CrNi<sub>6</sub>Sb (space group P4/mmm, #123); r2SCAN; ΔH<sub>f</sub> -0.04 eV/atom
Li<sub>7</sub>Ag<sub>2</sub> (space group P-31m, #162); PBEsol; ΔH<sub>f</sub> -0.09 eV/atom
Lu<sub>2</sub>FeGaC (space group P4/mmm, #123); r²SCAN+rVV10; ΔH<sub>f</sub> -0.43 eV/atom
MgGa<sub>6</sub>Al (space group P4/mmm, #123); LDA (remark: doubtful: it includes the strain energy of another functional's geometry); ΔH<sub>f</sub> -0.01 eV/atom
Ag<sub>2</sub>HgGeSe<sub>2</sub>Te<sub>2</sub> (space group Ama2, #40); r2SCAN; ΔH<sub>f</sub> -0.10 eV/atom
CrPt6In (space group P4/mmm); r2SCAN; ΔH<sub>f</sub> -0.38 eV/atom
BaAu<sub>3</sub>Ge (space group I4mm, #107); PBEsol; ΔH<sub>f</sub> -0.52 eV/atom
PbSnTe<sub>2</sub> (space group P-1, #2), P-1 order; PET-OMat-S (machine-learned potential) (remark: doubtful: it includes the strain energy of another functional's geometry); ΔH<sub>f</sub> -0.31 eV/atom
BeSiN<sub>2</sub> (space group Pca2<sub>1</sub>, #29); PBEsol; ΔH<sub>f</sub> -1.26 eV/atom
Mo4CuGeC2 (space group P-6m2); PBEsol; ΔH<sub>f</sub> -0.02 eV/atom
MnTiSb2 (space group P-3m1); HSE06; ΔH<sub>f</sub> -0.42 eV/atom
Ba<sub>2</sub>PbS<sub>3</sub> (space group P-3m1, #164); SevenNet-0 (machine-learned potential); ΔH<sub>f</sub> -1.60 eV/atom
GaAlBSb<sub>3</sub> (space group Cm, #8); r2SCAN; ΔH<sub>f</sub> 0.04 eV/atom
ZrTi2MoN4 (space group R3m); PET-MAD-S 1.6 (machine-learned potential); ΔH<sub>f</sub> -1.51 eV/atom
NaLi<sub>2</sub>Ba<sub>3</sub>SbBi<sub>2</sub> (space group Imm2, #44); r2SCAN (remark: doubtful: it includes the strain energy of another functional's geometry); ΔH<sub>f</sub> -0.99 eV/atom
Pb<sub>2</sub>CdZnO<sub>2</sub>S<sub>2</sub> (space group P3m1, #156); LDA; ΔH<sub>f</sub> -1.03 eV/atom
Cd<sub>4</sub>S<sub>3</sub>Se (space group P3m1, #156); SevenNet-l3i5 (machine-learned potential); ΔH<sub>f</sub> -0.63 eV/atom
LaOs<sub>2</sub>Zn<sub>2</sub>C (space group P4/mmm, #123); mBEEF; ΔH<sub>f</sub> -0.13 eV/atom
Mn2HgS2Te (space group I-4m2); PBEsol (remark: not the ground state); ΔH<sub>f</sub> -0.14 eV/atom
SnC (space group P-4m2, #115); PET-OMat-S (machine-learned potential); ΔH<sub>f</sub> 1.15 eV/atom
CdHfF<sub>6</sub> (space group P3, #143); SevenNet-l3i5 (machine-learned potential); ΔH<sub>f</sub> -3.21 eV/atom
Pb<sub>3</sub>Hg<sub>3</sub>SeTe<sub>5</sub> (space group Cm, #8); LDA (remark: doubtful: it includes the strain energy of another functional's geometry); ΔH<sub>f</sub> -0.16 eV/atom
Ca<sub>3</sub>Au<sub>2</sub>Zn<sub>2</sub>Sb<sub>4</sub> (space group P-3m1, #164); OFR2 (remark: doubtful: it includes the strain energy of another functional's geometry); ΔH<sub>f</sub> -0.67 eV/atom
Cs<sub>5</sub>HF<sub>4</sub> (space group C2/m, #12); PET-MAD-S 1.6 (machine-learned potential); ΔH<sub>f</sub> -2.35 eV/atom